Simulation summary

Mg2Cd3Se3Te2 [No. 160] (-1.2% uniaxial strain along [0001]) was studied in SevenNet-0 (machine-learned potential), where its volume equals 31.1 Å³/atom.
Within r2SCAN meta-GGA, LaZrBi [No. 129] is found to have a volume of 29.6 Å³/atom.
Within OFR2, Pt4Au [No. 12] is found to have a volume of 15.5 Å³/atom.
Within PET-MAD-S 1.6 (machine-learned potential), CsZnI3 [Cmc21] is found to have a volume of 44.5 Å³/atom.